DFT results

D019 Fe3Sn in P63/mmc by r2SCAN+rVV10 → largest atomic moment 2.76 μB, magnetisation 1.65 T, size of the spin polarisation at Fermi level 33 %, lead of parallel spins over the best other order 49 meV per magnetic atom [experimental value: ordered moment 2.27 μB (D0_19, for Fe, 77 K), saturation magnetisation 1.48 T (300 K)]
MgSiAsP in I2_12_12_1, no. 24 by Boltzmann equation in r2SCAN → share of the lattice thermal conductivity that is tunnelling between modes at 300 K by the Boltzmann equation in r2SCAN 0.62 %, ratio of the best direction's lattice thermal conductivity to the worst's at 300 K by the Boltzmann equation in r2SCAN 1.16, lattice thermal conductivity in its worst direction at 300 K by the Boltzmann equation in r2SCAN 16.45 W/(m K), mean width of the phonons, as a share of their frequency, at 300 K by the Boltzmann equation in r2SCAN 0.59 %, mean lattice thermal conductivity in r2SCAN at 300 K 17.66 W/(m K)
Li3Pd4Te in Im-3m, no. 229 by r2SCAN+rVV10 → calculated band gap 0.00 eV
kesterite copper zinc germanium sulfide, temperature: 300 by Boltzmann equation in r2SCAN → mean lattice thermal conductivity at 300 K by the Boltzmann equation in r2SCAN 8.24 W/(m K), lattice thermal conductivity in its worst direction at 300 K by the Boltzmann equation in r2SCAN 8.24 W/(m K), ratio of the best direction's lattice thermal conductivity to the worst's at 300 K by the Boltzmann equation in r2SCAN 1.00, mean width of the phonons, as a share of their frequency, at 300 K by the Boltzmann equation in r2SCAN 2.86 %, share of the lattice thermal conductivity that is tunnelling between modes at 300 K by the Boltzmann equation in r2SCAN 1.71 %
RbCr3S5 in C2/m, no. 12 by r2SCAN with the gap of HSE06, with independent particles → film's extinction coefficient k at 365 nm 1.15, film's refractive index n at 365 nm 3.25
Fe8Ga in R-3 by r2SCAN, for the best-conducting or the mean polarisation (remark: above a zero of ε1 at 2.82 eV that is too damped to count) → energy of the lowest plasmon for the best-conducting or the mean polarisation 16.26 eV
ZrAs2 (zirconium diarsenide) in Pnma, no. 62 by DFT-r2SCAN → formation energy -0.96 eV/atom
CaYIn in P63/mmc by DFT-r2SCAN → density 4.63 g/cm³, energy above competing phases -9 meV/atom, cohesive energy 3.38 eV/atom, states at Fermi level 0.15 per eV per atom